Simulation summary

GGA-PBEsol run on LiCuS (F-43m, No. 216) (remark: doubtful) finished: mean clamped-ion dielectric constant = 7.480, isotropically averaged refractive index n(λ → ∞) = 2.735
HSE06 run on Al5N2P2As (R3m, No. 160), ε_[1-100] = -1%, uniaxial finished: calculated band gap = 0.0 eV
SCAN run on Sr2ZnO3 (Immm, No. 71) (remark: doubtful: it includes the strain energy of another functional's geometry) finished: ΔE_f = -2.4 eV per atom
EAM (force field) run on Cu4PtAl5 (P4/mmm, No. 123) (remark: doubtful: it relaxed to a cell whose proportions differ from the given one's by over 8%) finished: mean atomic volume = 15 Å3/atom
HSE06 run on NaCP (Cc) finished: mean atomic volume = 24 Å3/atom
r2SCAN+SOC run on TiVMo2N2 (Imm2) finished: ΔE_f = -0.8 eV per atom
HSE06 run on Pd9AlSn2 (P-3m1, No. 164) finished: v_L (polycrystal) = 4.708 km s⁻¹, isotropic aggregate V_S = 2.264 km s⁻¹, Debye temperature Θ_D from the average sound velocity = 303.8 K
SCAN+rVV10 run on InAl2NAs2 (I-4m2, No. 119) finished: ΔE_f = -0.5 eV per atom